[WC] calcium palladium silver antimonide Ca2Pd4AgSb3 [P-4m2], Ag_Pd× center (site 3 of 3), 30-atom cell: density of states within about 0.4 eV of the Fermi level = 0.427 states/eV per atom
[HSE06] SrAg2GeS4 [Pmn2_1]: volume = 24.8 Å³ per atom
[PBEsol] Ag-Au-In compound AgAuIn4 [I422]: bulk modulus = 73 GPa
[GAM] Sc-Ir-Co-Ni compound Sc4IrCoNi2 [R-3m], (11-20) surface, 4.4 Å film (remark: doubtful: it includes the strain energy of another functional's geometry): surface energy = 1.61 J/m²